DFT results

When Co2AgSn4 (space group R-3m) is calculated with PBEsol+DMFT, the highest long-lived on-site d-electron moment in the paramagnetic (PM) phase is 0.149 μB, the largest unscreened (instantaneous) d-shell local moment is 1.347 μB and the m*/m<sub>band</sub> is 1.266. We ran SCAN on hexagonal MoW<sub>2</sub>Se<sub>6</sub> (space group P-6m2, #187) (biaxially strained by -1.5% in the (0001) plane) and found that its average electron effective mass is 0.51 m0. We ran HSE06 on Mg7In (space group P-6m2) (remark: doubtful: it includes the strain energy of another functional's geometry) and found that its ΔE<sub>f</sub> is -0.05 eV per atom. When monoclinic Mo<sub>4</sub>Bi<sub>3</sub>LuN<sub>12</sub> (space group C2, #5) is calculated with PBEsol, the directional harmonic mean hole mass ⟨1/m<sub>h</sub>*⟩⁻¹ is 0.951 m0. When triclinic GaInLiNaS<sub>4</sub> (space group P1, #1) is calculated with r²SCAN (remark: doubtful: it includes the strain energy of another functional's geometry), the ΔE<sub>f</sub> is -1.05 eV per atom. We ran r²SCAN on W3Mo2Ru5 (space group P4/mmm) (on the lattice of Nb3Mo2Ru5) and found that its average distance from each atom to its closest neighbor is 2.726 Å and its average of the 12 shortest interatomic distances from the W site is 2.799 Å. We ran PBEsol on Fe3Ir8 (space group C2/m) and found that its shortest Fe–neighbor distance in the first coordination shell is 2.615 Å and its distance from Fe to its farthest first-shell neighbor is 2.681 Å. When Bi2GeO5 (space group Cmc21) is calculated with LDA (remark: doubtful: it includes the strain energy of another functional's geometry), the ΔE<sub>f</sub> is -1.69 eV per atom.